V3CP (Cmcm) was studied in r²SCAN, where its L* value equals 80, its CIE a* equals 0.00, its b* coordinate in CIELAB colour space equals 7 and its C* equals 7. Al2 Cr1 S4 (#227) was studied in r²SCAN, where its L* value equals 50, its CIE a* equals -7, its b* coordinate in CIELAB colour space equals -2 and its C* equals 7. S2 Se3 Sn6 Te1 (#12) was studied in r2SCAN+rVV10, where its L* value equals 78, its CIE a* equals -1, its b* coordinate in CIELAB colour space equals 0.00 and its C* equals 1. Within r²SCAN, Ca2 Ir2 Mg1 Sn3 (#8) is found to have a L* value of 72, a CIE a* of 0.00, a b* coordinate in CIELAB colour space of 2 and a C* of 2. Within r²SCAN, Ca5 O12 P3 (#176) is found to have a L* value of 35, a CIE a* of 2, a b* coordinate in CIELAB colour space of -14 and a C* of 14. Se1 Ta2 (#12) was studied in r²SCAN, where its L* value equals 76, its CIE a* equals 0.00, its b* coordinate in CIELAB colour space equals 3 and its C* equals 3. La2NiPtN (P4/mmm) was studied in r²SCAN, where its L* value equals 74, its CIE a* equals -1, its b* coordinate in CIELAB colour space equals 6 and its C* equals 6. Ni4 Pt3 V1 (#139) was studied in r²SCAN, where its L* value equals 87, its CIE a* equals 1, its b* coordinate in CIELAB colour space equals 1 and its C* equals 1. Within r²SCAN, Ca2AgZn (P4/mmm) is found to have a L* value of 75, a CIE a* of 4, a b* coordinate in CIELAB colour space of 2 and a C* of 5. Within r²SCAN, Sc4PdIn12 (Im-3m) is found to have a L* value of 83, a CIE a* of 0.00, a b* coordinate in CIELAB colour space of 3 and a C* of 3. Within r²SCAN, Ru3 Sc1 Zr2 (#164) is found to have a L* value of 75, a CIE a* of 3, a b* coordinate in CIELAB colour space of 2 and a C* of 4. Au2 Mg1 Y3 (#123) was studied in r²SCAN, where its L* value equals 76, its CIE a* equals 0.00, its b* coordinate in CIELAB colour space equals 8 and its C* equals 8.